| Formula | Space group | System | Method | Remark | Work function [eV] | experiment |
|---|---|---|---|---|---|---|
| (11-20) TaSiC<sub>2</sub> surface | R3m | 9.6 Å thick film | PBEsol | - | 4.09 | - |
| LiCoO2 (LCO) | P63mc | (11-20) facet, film 7.1 angstroms in thickness | WC | - | 4.40 | LiCoO2 (R-3m): work function 4.36 eV (p-type) |
| (001) Al<sub>2</sub>Cu surface | P2/m | 6.6 Å thick film | r2SCAN | - | 4.33 | - |
| AlSb (aluminum antimonide) | - | (100)-oriented film, about 14 Å thick, with arsenic in place of the outermost antimony | PBE | - | 4.24 | - |
| (110) Ni<sub>2</sub>Cu<sub>3</sub> surface | I4/mmm | 7.0 Å thick film | PBEsol | - | 4.89 | - |
| (100) HfMoN<sub>2</sub> surface | Pnnm | 10.1 Å thick film | PBEsol | - | 4.07 | - |
| (100) ordered Ga<sub>0.25</sub>Al<sub>0.75</sub> surface | P2<sub>1</sub>/m | 6.6 Å thick film | PBEsol+D3(BJ) | - | 4.28 | - |
| Ru (ruthenium) | - | (001)-oriented film, about 10 Å thick, with cobalt in place of the outermost ruthenium | LDA | doubtful | 4.86 | - |
| Cu2CoO3 | Pmmn | (100) surface, 7.6 Å film | PBE | not the ground state | 5.21 | - |
| (001) NbAl<sub>12</sub> surface | Im-3 | 11.4 Å thick film | optB88-vdW | - | 4.39 | - |
| (110) HfNiSi surface | F-43m | 10.1 Å thick film | PBEsol | - | 4.08 | - |
| CdO (cadmium oxide) | - | (001)-oriented film, about 12 Å thick, with iron in place of the outermost cadmium | revPBE | - | 3.46 | - |
| RuAl<sub>2</sub> | - | (10-10)-oriented film, approximately 15 Å thick, {211} in cubic notation | revPBE | - | 4.03 | - |
| (110) TiNiCu surface | I4mm | 4.3 Å thick film | PBE | - | 4.12 | - |
| Al5N3As2 | I-4m2 | (100) surface, 7.1 Å film | PBE | - | 3.87 | - |
| GeS<sub>2</sub> (germanium disulfide) | - | germanium-site indium (In<sub>Ge</sub>) in a sheet, x_In = 25% | LDA | - | 5.85 | - |
| (001) Sc<sub>2</sub>AlAs<sub>3</sub> surface | Immm | 17.2 Å thick film | LDA | - | 4.19 | - |
| (010) MnP-type platinum silicide surface | - | 5.4 Å thick film | r2SCAN | - | 4.90 | PtSi (Pnma): work function 4.97 eV |
| (100) CrMn<sub>2</sub>Se<sub>3</sub> surface | Immm | 7.4 Å thick film | PBEsol | - | 4.22 | - |
| (010) ordered NbAs<sub>0.5</sub>P<sub>0.5</sub> surface | Imm2 | 5.1 Å thick film | PBE | - | 4.17 | - |
| (100) MoSi2-type Ti<sub>2</sub>Pd surface | I4/mmm | 4.6 Å thick film | PBEsol | - | 3.83 | - |
| (100) ordered Zr<sub>0.5</sub>Ti<sub>0.5</sub>Si surface | Pmn2<sub>1</sub> | 7.5 Å thick film | LDA | - | 3.98 | - |
| rock-salt HfN | Fm-3m | (110) surface, 8.0 Å film | PBE | - | 3.83 | HfN (Fm-3m): work function 3.7 eV |
| (111) cubic lutetium dihydride surface | - | 11.6 Å thick film | r²SCAN+D3(BJ) | - | 2.90 | - |